We ran DFT-LDA on hexagonal CS2 (carbon bisulfide) (space group #194) and found that its volume per atom is 13 Å3/atom.